DFT results

HCN on the (101) face of Al/Cu-terminated θ-CuAl$_{2}$; optB88-vdW//rev-vdW-DF2 (remark: the same calculation in rev-vdW-DF2 missed its lab check on binding energies); harmonic Gibbs free energy of adsorption at 10 Pa and 200 °C -0.26 eV; harmonic Gibbs free energy of adsorption at 10 Pa and 300 °C 0.00 eV; harmonic Gibbs free energy of adsorption at 10 Pa and 400 °C 0.26 eV
adsorbed HI on the Mo–Si-terminated t-MoSi$_{2}$(110) surface (t = tetragonal); r²SCAN+rVV10//rev-vdW-DF2 (remark: the same calculation in rev-vdW-DF2 missed its lab check on binding energies); harmonic Gibbs free energy of adsorption at 10 Pa and 200 °C 0.25 eV; harmonic Gibbs free energy of adsorption at 10 Pa and 300 °C 0.47 eV; harmonic Gibbs free energy of adsorption at 10 Pa and 400 °C 0.68 eV
SiCl3OC(CH3)(CHC(CH3)(O)) adsorbed on Ni/Si-terminated NiSi(010) (axes b < a < c); rev-vdW-DF2 (remark: this method missed its lab check on binding energies; a lower, chelated state may have been missed); harmonic Gibbs free energy of adsorption at 10 Pa and 200 °C -0.85 eV; harmonic Gibbs free energy of adsorption at 10 Pa and 300 °C -0.52 eV; harmonic Gibbs free energy of adsorption at 10 Pa and 400 °C -0.20 eV
AlH$_{3}$ on aluminum-terminated D0₂₃-structured ZrAl$_{3}$(110); rev-vdW-DF2 (remark: this method missed its lab check on binding energies); harmonic Gibbs free energy of adsorption at 10 Pa and 200 °C -0.95 eV; harmonic Gibbs free energy of adsorption at 10 Pa and 300 °C -0.70 eV; harmonic Gibbs free energy of adsorption at 10 Pa and 400 °C -0.46 eV
SiF3N(CH3)2 adsorbed on Si-terminated Mo5Si3(110); r²SCAN+rVV10//rev-vdW-DF2 (remark: the same calculation in rev-vdW-DF2 missed its lab check on binding energies); harmonic Gibbs free energy of adsorption at 10 Pa and 200 °C 0.72 eV; harmonic Gibbs free energy of adsorption at 10 Pa and 300 °C 0.97 eV; harmonic Gibbs free energy of adsorption at 10 Pa and 400 °C 1.21 eV
NO on Al-terminated Ni$_{2}$Al$_{3}$(10$\bar{1}$1); RPBE//rev-vdW-DF2 (remark: the same calculation in rev-vdW-DF2 missed its lab check on binding energies); harmonic Gibbs free energy of adsorption at 10 Pa and 200 °C -2.03 eV; harmonic Gibbs free energy of adsorption at 10 Pa and 300 °C -1.76 eV; harmonic Gibbs free energy of adsorption at 10 Pa and 400 °C -1.50 eV
CHCCHO on the (100) surface of rhodium; rev-vdW-DF2 (remark: this method missed its lab check on binding energies); harmonic Gibbs free energy of adsorption at 10 Pa and 200 °C -2.57 eV; harmonic Gibbs free energy of adsorption at 10 Pa and 300 °C -2.26 eV; harmonic Gibbs free energy of adsorption at 10 Pa and 400 °C -1.96 eV
RuCp2 adsorbed on Al/Ru-terminated RuAl(110); rev-vdW-DF2 (remark: this method missed its lab check on binding energies); harmonic Gibbs free energy of adsorption at 10 Pa and 200 °C 0.35 eV; harmonic Gibbs free energy of adsorption at 10 Pa and 300 °C 0.60 eV; harmonic Gibbs free energy of adsorption at 10 Pa and 400 °C 0.85 eV
adsorbed HCN on the Al/Cu-terminated (001) facet of the η2 phase of CuAl (lattice parameters a > c > b); optB88-vdW//rev-vdW-DF2 (remark: the same calculation in rev-vdW-DF2 missed its lab check on binding energies); harmonic Gibbs free energy of adsorption at 10 Pa and 200 °C -0.30 eV; harmonic Gibbs free energy of adsorption at 10 Pa and 300 °C -0.05 eV; harmonic Gibbs free energy of adsorption at 10 Pa and 400 °C 0.19 eV
Al(CH3CH(CH2)CH3)2(iPr-amd) adsorbed on Al-terminated NiAl(100), iPr-amd: N,N'-diisopropylacetamidinate; r²SCAN+rVV10//rev-vdW-DF2 (remark: the same calculation in rev-vdW-DF2 missed its lab check on binding energies); harmonic Gibbs free energy of adsorption at 10 Pa and 200 °C -0.49 eV; harmonic Gibbs free energy of adsorption at 10 Pa and 300 °C -0.12 eV; harmonic Gibbs free energy of adsorption at 10 Pa and 400 °C 0.26 eV
CH3C(CH2)OH adsorbed on Pt(111); rev-vdW-DF2 (remark: this method missed its lab check on binding energies); harmonic Gibbs free energy of adsorption at 10 Pa and 200 °C -0.16 eV; harmonic Gibbs free energy of adsorption at 10 Pa and 300 °C 0.12 eV; harmonic Gibbs free energy of adsorption at 10 Pa and 400 °C 0.39 eV
TiCl3 adsorbed on Si/Ti-terminated Ti5Si3(0001); optB88-vdW//rev-vdW-DF2 (remark: the same calculation in rev-vdW-DF2 missed its lab check on binding energies; the program warned about an electronic state); harmonic Gibbs free energy of adsorption at 10 Pa and 200 °C -2.85 eV; harmonic Gibbs free energy of adsorption at 10 Pa and 300 °C -2.57 eV; harmonic Gibbs free energy of adsorption at 10 Pa and 400 °C -2.29 eV